1. amorphous B-Mg-Si-O-N (cation ratio B:Mg:Si = 70:22:8, N/(N+O) = 0.2): r²SCAN with HSE06's shift (remark: a learned potential made the glass) theoretical optical band gap Eg from the Tauc plot 5.06 eV, optical constant n at 633 nm 1.610
2. amorphous Hf86Y14 oxynitride with 50% N: r²SCAN with HSE06's shift (remark: a learned potential made the glass) theoretical optical band gap Eg from the Tauc plot 3.21 eV, optical constant n at 633 nm 2.448
3. amorphous Ge–Te–Se (17 at.% Ge, 35 at.% Te and 48 at.% Se): r²SCAN with HSE06's shift (remark: a learned potential made the glass; this method failed a lab check: Tauc gap, between like materials) theoretical optical band gap Eg from the Tauc plot 0.982 eV
4. amorphous AlZrSiOx (Al:Zr:Si = 70:24:6): r²SCAN with HSE06's shift (remark: a learned potential made the glass) theoretical optical band gap Eg from the Tauc plot 5.51 eV, optical constant n at 633 nm 1.799
5. amorphous silicon magnesium aluminum oxide (Mg/(Si+Mg+Al) = 0.13, Al/(Si+Mg+Al) = 0.09): r²SCAN with HSE06's shift (remark: a learned potential made the glass) theoretical optical band gap Eg from the Tauc plot 6.68 eV, optical constant n at 633 nm 1.508
6. amorphous Ge–Te–Se (31 at.% Ge, 9 at.% Te and 60 at.% Se): r²SCAN with HSE06's shift (remark: a learned potential made the glass; this method failed a lab check: Tauc gap, between like materials) theoretical optical band gap Eg from the Tauc plot 1.41 eV
7. amorphous Hf-Si-Al-O-N (cation ratio Hf:Si:Al = 54:33:13, N/(N+O) = 0.17): r²SCAN with HSE06's shift (remark: a learned potential made the glass) theoretical optical band gap Eg from the Tauc plot 4.47 eV, optical constant n at 633 nm 1.968
8. amorphous Si89Ca11 oxide: r²SCAN with HSE06's shift (remark: a learned potential made the glass) theoretical optical band gap Eg from the Tauc plot 7.15 eV, optical constant n at 633 nm 1.513
9. amorphous niobium tantalum oxide (Ta/(Nb+Ta) = 0.35): r²SCAN with HSE06's shift (remark: a learned potential made the glass) theoretical optical band gap Eg from the Tauc plot 4.20 eV
10. amorphous Ga–Sb–Te (23 at.% Ga, 30 at.% Sb and 47 at.% Te): r²SCAN with HSE06's shift (remark: a learned potential made the glass; this method failed a lab check: Tauc gap, between like materials) theoretical optical band gap Eg from the Tauc plot 0.523 eV
11. amorphous Sn40Al24Zr23In13 oxide: r²SCAN with HSE06's shift (remark: a learned potential made the glass) theoretical optical band gap Eg from the Tauc plot 3.56 eV, optical constant n at 633 nm 1.993
12. amorphous TiWHfOx (Ti:W:Hf = 59:22:19): r²SCAN with HSE06's shift (remark: a learned potential made the glass) theoretical optical band gap Eg from the Tauc plot 4.11 eV, optical constant n at 633 nm 2.205